Relaxed structures from a DFT study of the reaction SiH2Cl2(g) + NH2* → NH(SiH2Cl)* + HCl(g) (exchange with a surface group; the two bonds swap partners) at a surface Al atom on otherwise clean AlN(10-10); a neighbouring N bears H

They can include metastable forms, forms that only their symmetry keeps from distorting, and reference structures, such as a clean host or a free molecule. Many lattices were held, and may come from another functional. Learned potentials proposed many of the starting structures, and made any amorphous part.

A slab (48 Al, 2 Cl, 21 H, 49 N and 1 Si atoms), relaxed in r2SCAN+rVV10 with the first 48 atoms held:
121
Lattice="12.4152 0 0 0 9.9456 0 0 0 25" pbc="T T F"
H 0 4.48 6
H 3.104 4.48 6
H 6.208 4.48 6
H 9.311 4.48 6
H 0 9.453 6
H 3.104 9.453 6
H 6.208 9.453 6
H 9.311 9.453 6
H 0 2.213 6.542
H 3.104 2.213 6.542
H 6.208 2.213 6.542
H 9.311 2.213 6.542
H 0 7.186 6.542
H 3.104 7.186 6.542
H 6.208 7.186 6.542
H 9.311 7.186 6.542
Al 0 0 7.501
Al 3.104 0 7.501
Al 6.208 0 7.501
Al 9.311 0 7.501
N 0 1.898 7.501
N 3.104 1.898 7.501
N 6.208 1.898 7.501
N 9.311 1.898 7.501
Al 0 4.973 7.501
Al 3.104 4.973 7.501
Al 6.208 4.973 7.501
Al 9.311 4.973 7.501
N 0 6.871 7.501
N 3.104 6.871 7.501
N 6.208 6.871 7.501
N 9.311 6.871 7.501
Al 1.552 2.486 8.397
Al 4.656 2.486 8.397
Al 7.76 2.486 8.397
Al 10.863 2.486 8.397
N 1.552 4.385 8.397
N 4.656 4.385 8.397
N 7.76 4.385 8.397
N 10.863 4.385 8.397
Al 1.552 7.459 8.397
Al 4.656 7.459 8.397
Al 7.76 7.459 8.397
Al 10.863 7.459 8.397
N 1.552 9.357 8.397
N 4.656 9.357 8.397
N 7.76 9.357 8.397
N 10.863 9.357 8.397
N 1.558 1.88 10.183
N 4.66 1.875 10.173
N 7.755 1.876 10.175
N 10.856 1.877 10.182
Al 1.55 4.932 10.193
Al 4.656 4.939 10.181
Al 7.763 4.929 10.193
Al 10.86 4.931 10.2
N 1.554 6.842 10.179
N 4.653 6.847 10.175
N 7.759 6.841 10.177
N 10.865 6.843 10.176
Al 1.55 9.915 10.194
Al 4.658 9.918 10.189
Al 7.763 9.916 10.193
Al 10.862 9.913 10.196
Al 12.409 2.478 11.045
Al 3.102 7.461 11.034
Al 6.211 7.459 11.031
Al 9.313 7.453 11.045
Al 12.413 7.452 11.045
Al 3.123 2.468 11.061
Al 6.209 2.467 11.076
Al 9.293 2.473 11.073
N 0.005 4.364 11.093
N 3.116 4.362 11.09
N 6.191 4.361 11.075
N 9.309 4.36 11.086
N 0.002 9.337 11.086
N 3.105 9.342 11.085
N 6.205 9.338 11.075
N 9.313 9.338 11.081
N 3.119 1.873 12.883
N 6.212 1.874 12.871
N 9.293 1.854 12.898
N 12.41 1.851 12.879
Al 3.062 4.93 12.901
Al 6.257 4.919 12.883
N 0.006 6.821 12.881
N 3.111 6.825 12.883
N 6.19 6.813 12.865
N 9.318 6.81 12.867
Al 3.099 9.92 12.943
Al 6.228 9.922 12.931
Al 9.302 4.909 12.959
Al 12.409 4.92 12.966
Al 9.308 9.899 12.956
Al 12.41 9.897 12.956
Al 1.552 2.587 13.501
Al 10.849 2.584 13.528
Al 7.761 7.537 13.508
Al 1.551 7.577 13.516
Al 4.662 7.615 13.474
Al 10.859 7.558 13.519
Al 4.681 2.438 13.749
Al 7.747 2.561 13.691
N 1.561 4.34 13.737
N 4.653 4.33 13.712
N 10.861 4.336 13.727
N 7.743 4.353 13.714
N 1.558 9.325 13.724
N 7.756 9.281 13.687
N 10.863 9.308 13.72
N 4.663 9.354 13.721
H 4.684 4.63 14.691
H 4.919 0.955 15.618
N 4.788 1.974 15.611
Cl 7.634 1.773 15.884
H 3.876 2.116 16.052
H 5.343 4.161 16.459
Si 5.988 2.9 16.897
H 5.446 2.09 18.003
Cl 7.442 3.959 18.065

A slab (48 Al, 2 Cl, 21 H, 49 N and 1 Si atoms), relaxed in r2SCAN+rVV10 with the first 48 atoms held:
121
Lattice="12.4152 0 0 0 9.9456 0 0 0 25" pbc="T T F"
H 0 4.48 6
H 3.104 4.48 6
H 6.208 4.48 6
H 9.311 4.48 6
H 0 9.453 6
H 3.104 9.453 6
H 6.208 9.453 6
H 9.311 9.453 6
H 0 2.213 6.542
H 3.104 2.213 6.542
H 6.208 2.213 6.542
H 9.311 2.213 6.542
H 0 7.186 6.542
H 3.104 7.186 6.542
H 6.208 7.186 6.542
H 9.311 7.186 6.542
Al 0 0 7.501
Al 3.104 0 7.501
Al 6.208 0 7.501
Al 9.311 0 7.501
N 0 1.898 7.501
N 3.104 1.898 7.501
N 6.208 1.898 7.501
N 9.311 1.898 7.501
Al 0 4.973 7.501
Al 3.104 4.973 7.501
Al 6.208 4.973 7.501
Al 9.311 4.973 7.501
N 0 6.871 7.501
N 3.104 6.871 7.501
N 6.208 6.871 7.501
N 9.311 6.871 7.501
Al 1.552 2.486 8.397
Al 4.656 2.486 8.397
Al 7.76 2.486 8.397
Al 10.863 2.486 8.397
N 1.552 4.385 8.397
N 4.656 4.385 8.397
N 7.76 4.385 8.397
N 10.863 4.385 8.397
Al 1.552 7.459 8.397
Al 4.656 7.459 8.397
Al 7.76 7.459 8.397
Al 10.863 7.459 8.397
N 1.552 9.357 8.397
N 4.656 9.357 8.397
N 7.76 9.357 8.397
N 10.863 9.357 8.397
N 1.562 1.884 10.194
N 4.638 1.871 10.154
N 7.77 1.872 10.153
N 10.859 1.881 10.208
Al 1.552 4.927 10.195
Al 4.653 4.942 10.175
Al 7.77 4.929 10.191
Al 10.857 4.927 10.203
N 1.554 6.843 10.176
N 4.643 6.849 10.17
N 7.768 6.838 10.172
N 10.868 6.849 10.181
Al 1.549 9.93 10.187
Al 4.655 9.919 10.185
Al 7.763 9.916 10.189
Al 10.859 9.92 10.204
Al 6.207 2.476 11
Al 6.211 7.438 11.013
Al 3.093 7.453 11.04
Al 9.314 7.455 11.049
Al 0.011 2.486 11.084
Al 3.124 2.471 11.103
Al 9.277 2.468 11.113
N 0.003 4.371 11.087
N 3.124 4.361 11.083
N 6.193 4.373 11.061
N 9.305 4.357 11.095
Al 0.007 7.443 11.057
N 0.02 9.337 11.105
N 3.087 9.346 11.107
N 6.202 9.307 11.051
N 9.308 9.345 11.1
N 6.214 1.83 12.695
Al 3.145 0.023 12.909
N 0.025 1.869 12.915
N 3.15 1.899 12.949
Al 3.08 4.908 12.89
Al 6.265 4.922 12.876
N 0.001 6.829 12.88
N 3.134 6.822 12.861
N 6.195 6.817 12.855
N 9.307 6.81 12.874
Al 6.227 9.915 12.877
Al 12.369 9.93 12.92
N 9.241 1.869 12.979
Al 9.288 4.892 12.97
Al 12.409 4.911 12.952
Al 9.289 9.919 12.988
Al 7.756 7.547 13.509
Al 4.669 7.619 13.451
Al 10.854 7.553 13.513
Al 10.844 2.582 13.553
Al 1.578 2.597 13.749
N 4.672 4.311 13.725
N 7.732 4.349 13.735
N 10.861 4.34 13.726
N 1.566 4.401 13.719
Al 1.569 7.351 13.665
N 7.731 9.295 13.724
N 10.863 9.308 13.717
N 4.66 9.359 13.717
Al 4.82 2.412 13.755
Al 7.583 2.544 13.769
N 1.556 9.285 13.789
H 4.699 4.635 14.694
N 6.155 2.176 15.22
H 1.726 7.451 15.375
H 6.176 1.206 15.543
Si 1.658 9.17 15.501
Cl 1.641 1.717 15.831
H 6.156 2.752 16.058
H 2.929 9.206 16.228
Cl 0.027 9.003 16.721

A slab (48 Al, 1 Cl, 20 H, 49 N and 1 Si atoms), relaxed in r2SCAN+rVV10 with the first 48 atoms held:
119
Lattice="12.4152 0 0 0 9.9456 0 0 0 25" pbc="T T F"
H 0 4.48 6
H 3.104 4.48 6
H 6.208 4.48 6
H 9.311 4.48 6
H 0 9.453 6
H 3.104 9.453 6
H 6.208 9.453 6
H 9.311 9.453 6
H 0 2.213 6.542
H 3.104 2.213 6.542
H 6.208 2.213 6.542
H 9.311 2.213 6.542
H 0 7.186 6.542
H 3.104 7.186 6.542
H 6.208 7.186 6.542
H 9.311 7.186 6.542
Al 0 0 7.501
Al 3.104 0 7.501
Al 6.208 0 7.501
Al 9.311 0 7.501
N 0 1.898 7.501
N 3.104 1.898 7.501
N 6.208 1.898 7.501
N 9.311 1.898 7.501
Al 0 4.973 7.501
Al 3.104 4.973 7.501
Al 6.208 4.973 7.501
Al 9.311 4.973 7.501
N 0 6.871 7.501
N 3.104 6.871 7.501
N 6.208 6.871 7.501
N 9.311 6.871 7.501
Al 1.552 2.486 8.397
Al 4.656 2.486 8.397
Al 7.76 2.486 8.397
Al 10.863 2.486 8.397
N 1.552 4.385 8.397
N 4.656 4.385 8.397
N 7.76 4.385 8.397
N 10.863 4.385 8.397
Al 1.552 7.459 8.397
Al 4.656 7.459 8.397
Al 7.76 7.459 8.397
Al 10.863 7.459 8.397
N 1.552 9.357 8.397
N 4.656 9.357 8.397
N 7.76 9.357 8.397
N 10.863 9.357 8.397
N 1.554 1.877 10.172
N 4.653 1.873 10.169
N 7.753 1.879 10.182
N 10.867 1.876 10.184
Al 1.55 4.93 10.194
Al 4.656 4.938 10.183
Al 7.759 4.929 10.195
Al 10.865 4.932 10.199
N 1.552 6.841 10.176
N 4.658 6.846 10.175
N 7.759 6.841 10.178
N 10.863 6.844 10.177
Al 1.55 9.917 10.194
Al 4.654 9.916 10.191
Al 7.763 9.916 10.194
Al 10.866 9.912 10.198
Al 9.311 2.476 11.05
Al 0 7.454 11.045
Al 3.1 7.457 11.031
Al 6.211 7.458 11.033
Al 9.313 7.452 11.044
Al 0.014 2.475 11.067
Al 3.107 2.469 11.066
Al 6.187 2.464 11.067
N 0.001 4.362 11.086
N 3.12 4.364 11.078
N 6.193 4.359 11.091
N 9.307 4.363 11.091
N 0.002 9.339 11.089
N 3.103 9.335 11.078
N 6.209 9.339 11.08
N 9.311 9.337 11.086
N 3.101 1.875 12.846
N 0.012 1.853 12.9
N 6.192 1.867 12.884
N 9.31 1.852 12.886
Al 3.057 4.917 12.893
Al 6.244 4.918 12.907
N 0.001 6.819 12.873
N 3.114 6.813 12.869
N 6.203 6.813 12.877
N 9.309 6.819 12.878
Al 3.094 9.927 12.935
Al 6.217 9.916 12.939
Al 0.007 4.915 12.957
Al 9.313 4.918 12.962
Al 0.006 9.901 12.966
Al 9.315 9.896 12.959
Al 7.749 2.582 13.526
Al 10.87 2.589 13.525
Al 1.556 7.557 13.514
Al 4.654 7.6 13.468
Al 7.759 7.566 13.514
Al 10.866 7.559 13.517
Al 1.571 2.564 13.637
N 1.56 4.349 13.712
N 4.651 4.324 13.729
N 7.752 4.339 13.735
N 10.865 4.341 13.727
N 1.564 9.305 13.723
N 4.658 9.335 13.701
N 7.756 9.314 13.72
N 10.865 9.308 13.725
Al 4.635 2.419 13.78
H 4.644 4.604 14.714
H 1.768 2.071 15.432
N 4.446 1.877 15.541
H 4.714 0.889 15.572
Si 3.015 2.124 16.366
Cl 2.859 4.024 17.112
H 2.676 1.152 17.42
